MnAgIn2Te4 (I-42m), +3% biaxial strain in the (001) plane; HSE06 hybrid DFT; DOS near E$_F$ (about ±0.2 eV) 0.285 states/eV per atom; spin polarization near E$_F$ -50.40 %; maximum site-projected spin moment 4.434 Bohr magnetons
Sc$_3$As$_2$Se (P$\bar{3}$m1), uniaxial strain ε = +1% along [11$\bar{2}$0]; DFT (PBEsol); DOS near E$_F$ (about ±0.2 eV) 0.286 states/eV per atom; strain energy per atom 0.730 meV atom⁻¹; σ$_{uniaxial}$ (tensile > 0) 1.288 GPa
AgRu$_5$Nb$_4$ (C2/m); AM05; DOS near E$_F$ (about ±0.2 eV) 0.619 states/eV per atom
BiLuLa$_3$Sb$_3$ (Amm2), +0.75% equibiaxial strain in (001); r2SCAN meta-GGA; DOS near E$_F$ (about ±0.2 eV) 0.088 states/eV per atom; strain energy per atom 1.192 meV atom⁻¹; average in-plane stress (σ$_{xx}$ + σ$_{yy}$)/2 (tensile > 0) 0.788 GPa
SnWS$_4$ (Cm), using the WSnSe$_4$ cell parameters; r²SCAN+rVV10; DOS near E$_F$ (about ±0.2 eV) 0.294 states/eV per atom
Al$_3$BN$_2$P$_2$ (P3m1); vdW-DF2; DOS near E$_F$ (about ±0.2 eV) 0.035 states/eV per atom
BaCuTe2 (P4/nmm); DFT (PBEsol); DOS near E$_F$ (about ±0.2 eV) 0.215 states/eV per atom; shear modulus (VRH average) 16.43 GPa; modulus of elasticity (Hill average) 43.47 GPa; elastic stiffness c11 64.03 GPa; elastic stiffness c12 46.74 GPa; elastic stiffness c13 20.34 GPa
SnSc$_3$O (Pm$\bar{3}$m); SCAN; DOS near E$_F$ (about ±0.2 eV) 0.955 states/eV per atom